With optB88-vdW//rev-vdW-DF2, we obtain for HBr(ads) → Br(ads) + H(ads) on Mo(110) with 6.2 Br atoms per nm² preadsorbed (surface cell area 1.12 nm²) (remark: not checked against measurements) a reaction energy with each species adsorbed separately of -2.17 eV. Calculations on the reaction CH2CHCHCH* + O* → CH2CHCHC* + OH* on Ru(10-11) with RPBE//rev-vdW-DF2 (remark: not checked against measurements) yield a reaction energy with each species adsorbed separately of -0.01 eV. With r2SCAN+rVV10, we obtain for the reaction AlMe2(OiPr) → AlMe(OiPr)* + Me* (AlMe2(OiPr) = isopropoxodimethylaluminium) at a full inhibitor layer of acetylacetone (enol) (bound by Hacac → C5H7O2* + ½ H2; 2.7 per nm²) on bare copper(111) (1.48 nm² supercell) (remark: not checked against measurements; the inhibitors move aside, over an unknown barrier) a reaction energy to the adsorbed products, relative to the separated reactants of -1.49 eV. Calculations on the reaction Rh(acac)* + O* → Rh(CH3C(O)CHC(CH2)O)* + OH* on Rh(111) (acac: acetylacetonate) with rev-vdW-DF2 (remark: this method puts whole depositions too far uphill) yield a reaction energy with each species adsorbed separately of -0.24 eV. With RPBE//rev-vdW-DF2, we obtain for Ta(NH3)Cl* dissociation to Ta(NH2)Cl* + H* over ε-TaN(10-11) with N termination (remark: this method puts whole depositions too far uphill) a reaction energy with each species adsorbed separately of -1.38 eV. Calculations on the reaction Si-O + NH3 → Si-NH2 + H-O of one molecule with one Si-O bond in ordinary-density a-SiO2 constructed with a bond-switching algorithm (at a typical Si–O–Si linkage of 132°, breaking bond 1.61 Å, target Si bonded to 4 O, leaving O to 2 Si) with rev-vdW-DF2 on r2SCAN+rVV10 geometries (remark: the same calculation in r2SCAN+rVV10 missed its lab check on reaction energies; the glass is a bond-switching model; the attacked bond doesn't fully break) yield a reaction energy ΔE referenced to the isolated molecule and the bare glass, negative if favorable of 1.36 eV. With r2SCAN+rVV10, we obtain for the reaction Ru(tmm)(CO)3 → Ru(tmm)(CO)3* (between the inhibitors; Ru(tmm)(CO)3 = tricarbonyl(trimethylenemethane)ruthenium) at a full inhibitor layer of ethanol (bound by EtOH → C2H5O* + ½ H2; 6.7 per nm²), less one molecule per cell, on bare tungsten(110) (1.48 nm² supercell) (remark: not checked against measurements; the inhibitors move aside, over an unknown barrier; the reference layer relaxed to a lower form) a reaction energy to the adsorbed products, relative to the separated reactants of -2.22 eV. With r2SCAN+rVV10//rev-vdW-DF2, we obtain for the TiNBr2(a) → TiBr2(a) + N(a) step on the TiN(100) slab with a terminating layer of N and Ti atoms (remark: this method puts whole depositions too far uphill) a reaction energy with each species adsorbed separately of 2.91 eV. Calculations on hydrogen abstraction from NH3* by acac*, yielding NH2* and Hacac*, on Ir(211) (Hacac: acetylacetone (enol), acac: acetylacetonate) with r2SCAN+rVV10//rev-vdW-DF2 (remark: not checked against measurements) yield a reaction energy with each species adsorbed separately of -0.05 eV. With optB88-vdW//rev-vdW-DF2, we obtain for CH3O(ads) → HCHO(ads) + H(ads) on Si-terminated NiSi2(111) (remark: not checked against measurements) a reaction energy with each species adsorbed separately of 0.69 eV.